Compound; Space group; System; Functional; Remark; Result
Co2NiSn; P4/mmm; -; r2SCAN; "doubtful: it relaxed to a cell whose proportions differ from the given one's by over 8%; without LO-TO splitting"; highest-frequency Γ mode without LO–TO splitting 254 cm⁻¹
AlCr2LuO6; R3; on the lattice of ScCr2AlO6; PBEsol; -; "elastic stiffness coefficient c44 122.7 GPa; max. atomic spin moment ms 2.487 Bohr magnetons; νH 0.324; polycrystalline longitudinal sound velocity 7.443 km/s; transverse wave speed cT in a polycrystalline solid 3.797 km/s; θD from elastic constants 592.8 K"
ilmenite-type O3SnZn; -; -2% uniaxial strain along [0001]; rigid-ion Morse (force field); -; V/N 11 Å3/atom
Ag4Cu3Al; I4/mmm; +2.4% uniaxial strain along [001]; PBEsol; -; "electronic density of states near the Fermi level (within about 0.2 eV) 0.284 states/eV per atom; strain energy 1.572 meV atom⁻¹; σ_uniaxial (tensile > 0) 1.392 GPa"
Cu3InO12V4; Im-3; -; PBEsol; -; "elastic stiffness coefficient c44 82.68 GPa; max. atomic spin moment ms 0.428 Bohr magnetons; νH 0.314; polycrystalline longitudinal sound velocity 7.644 km/s; transverse wave speed cT in a polycrystalline solid 3.982 km/s; θD from elastic constants 626.6 K"
Pd; -; -; PBEsol; -; "electronic density of states near the Fermi level (within about 0.2 eV) 2.225 states/eV per atom; mean Fermi speed 2.977 10⁵ m/s"
As6MoNb3; Cm; -; r2SCAN; -; V/N 19 Å3/atom
Co2Si2Zr; I4/mmm; -; MS1; -; formation energy from the elements -0.7 eV/atom
La2YO2; I4/mmm; -; MACE-MPA-0 (machine-learned potential); -; "elastic stiffness coefficient c44 8.82 GPa; νH 0.261; polycrystalline longitudinal sound velocity 3.535 km/s; transverse wave speed cT in a polycrystalline solid 2.011 km/s; θD from elastic constants 217.9 K"
As2Ga3P; C2/c; -; HSE06; -; electronic density of states near the Fermi level (within about 0.4 eV) 0.404 states/eV per atom
ZrCrIr6; P4/mmm; on the lattice of VCrIr6; HSE06; -; theoretical electronic band gap 0.0 eV
Lu3NbO7; Pnma; -; r2SCAN; -; "direction-averaged hole mass mh (harmonic mean) 1.855 m₀; polycrystalline shear modulus in the Voigt-Reuss-Hill approximation 83.39 GPa; VRH Young's modulus 210.8 GPa; νH 0.264; polycrystalline longitudinal sound velocity 5.471 km/s"
V8Re; I4/mmm; -; PET-OMat-S (machine-learned potential); without LO-TO splitting; highest-frequency Γ mode without LO–TO splitting 285 cm⁻¹
orthorhombic BaSi2; Pnma; +3.6% biaxial strain in the (100) plane; MACE-MPA-0+D3(BJ) (machine-learned potential); -; "strain energy 15.47 meV atom⁻¹; mean in-plane normal stress in the tension-positive convention 2.302 GPa"
Ag2AlSc4Zn; R-3m; -; PBEsol; -; softest optical mode frequency at q = 0 (negative if unstable) 63.15 cm⁻¹
Cs3SbO4; Imm2; -; MACE-MPA-0+D3(BJ) (machine-learned potential); -; V/N 27 Å3/atom